## tantalum diboride (TaB2) [#166]
DFT-HSE06 results
density of states within about 0.2 eV of the Fermi level: 0.092 states/eV per atom

## LuAg4 [#87]
DFT-PBEsol results
density of states within about 0.2 eV of the Fermi level: 0.310 states/eV per atom
shear modulus (Hill average): 38.07 GPa
Young's modulus (Hill average): 102.1 GPa
elastic constant C11: 142.0 GPa
elastic constant C12: 83.29 GPa
elastic constant C13: 95.32 GPa

## L12 Pt3In
DFT-HSE06 results
density of states within about 0.2 eV of the Fermi level: 0.525 states/eV per atom
mean Fermi velocity: 5.667 10⁵ m/s

## SrPd3Au2 [#191]
DFT-PBEsol results
density of states within about 0.2 eV of the Fermi level: 0.592 states/eV per atom

## PtNb2Se6 [#12], at 1 GPa
DFT (LDA) results
density of states within about 0.2 eV of the Fermi level: 0.204 states/eV per atom

## YPd4Cu2Si [#166]
DFT-r2SCAN results
density of states within about 0.2 eV of the Fermi level: 0.440 states/eV per atom

## Ni5Co2Sn [#139]
DFT-r2SCAN results
density of states within about 0.2 eV of the Fermi level: 0.785 states/eV per atom
spin polarisation near the Fermi level: -56.02 %
shear modulus (Hill average): 78.04 GPa
Young's modulus (Hill average): 206.9 GPa
elastic constant C11: 251.3 GPa
elastic constant C12: 190.8 GPa

## Cu3Ni3Sn2 [#6], +1.2% biaxial strain in the (010) plane
DFT-PBEsol results
density of states within about 0.2 eV of the Fermi level: 0.499 states/eV per atom
energy relative to the unstrained cell: 2.667 meV/atom
mean in-plane stress, positive in tension: 2.757 GPa

## TiPt2S2Se4 [#164], -1% biaxial strain in the (0001) plane
LAK results
density of states within about 0.2 eV of the Fermi level: 0.219 states/eV per atom

## Ti7Sn [#139], on the lattice of V7Sn
DFT-HSE06 results
density of states within about 0.2 eV of the Fermi level: 0.646 states/eV per atom
shear modulus (Hill average): 57.74 GPa
Young's modulus (Hill average): 159.8 GPa
elastic constant C11: 258.8 GPa
elastic constant C12: 184.1 GPa
elastic constant C13: 231.1 GPa

## Ti2Ag [#139], +1.5% uniaxial strain along [100]
DFT-PBEsol results
density of states within about 0.2 eV of the Fermi level: 0.652 states/eV per atom
mean Fermi velocity: 3.405 10⁵ m/s
energy relative to the unstrained cell: 0.652 meV/atom
uniaxial stress, positive in tension: 1.387 GPa

## Ni2AuSn4 [#166]
DFT-PBEsol results
density of states within about 0.2 eV of the Fermi level: 0.368 states/eV per atom

## Ta2Nb7 [#12], at 2 GPa
DFT-HSE06 results
density of states within about 0.2 eV of the Fermi level: 1.120 states/eV per atom

## Fe5Co2Sn [#139]
DFT-r2SCAN results
density of states within about 0.2 eV of the Fermi level: 0.501 states/eV per atom
spin polarisation near the Fermi level: -40.68 %
shear modulus (Hill average): 71.52 GPa
Young's modulus (Hill average): 186.8 GPa
elastic constant C11: 261.7 GPa
elastic constant C12: 77.07 GPa

## LaOs2Zn2C [#123]
HSE12 results
density of states within about 0.2 eV of the Fermi level: 0.360 states/eV per atom
shear modulus (Hill average): 101.6 GPa
Young's modulus (Hill average): 255.8 GPa
elastic constant C11: 408.5 GPa
elastic constant C12: 110.8 GPa
elastic constant C13: 88.85 GPa

## Sr6Pt2Au [#162], +2.4% biaxial strain in the (0001) plane, other dimensions held
optB88-vdW results
remark: doubtful: the k-mesh, or the interpolation on it, may be too coarse
density of states within about 0.2 eV of the Fermi level: 0.512 states/eV per atom

## Hf3In2 [#166]
rSCAN results
density of states within about 0.2 eV of the Fermi level: 0.896 states/eV per atom

## Mg2TiPb [P4/mmm]
MS2 results
density of states within about 0.2 eV of the Fermi level: 0.620 states/eV per atom
mean Fermi velocity: 3.850 10⁵ m/s

## FeCo2Cd [#123]
PBEsol+SOC results
density of states within about 0.2 eV of the Fermi level: 0.939 states/eV per atom
largest spin moment on one atom: 2.777 μB
largest orbital moment on one atom, in size: 0.077 μB

## BaZnBi2 [#139]
DFT-HSE06 results
density of states within about 0.2 eV of the Fermi level: 0.097 states/eV per atom

## Au2In4Sn [#107], -1.2% uniaxial strain along [001]
DFT-PBEsol results
density of states within about 0.2 eV of the Fermi level: 0.428 states/eV per atom
energy relative to the unstrained cell: 0.436 meV/atom
uniaxial stress, positive in tension: -0.446 GPa

## Fe2Ir [#63]
N12 results
remark: not the ground state
density of states within about 0.2 eV of the Fermi level: 1.314 states/eV per atom
largest spin moment on one atom: 0.000 μB

## BaScB2O6 [#148]
r2SCAN-L results
density of states within about 0.2 eV of the Fermi level: 0.517 states/eV per atom

## In3Te4 [R-3m], -3% uniaxial strain along [0001]
r2SCAN+D3(BJ) results
density of states within about 0.2 eV of the Fermi level: 0.200 states/eV per atom
energy relative to the unstrained cell: 3.030 meV/atom
uniaxial stress, positive in tension: -1.066 GPa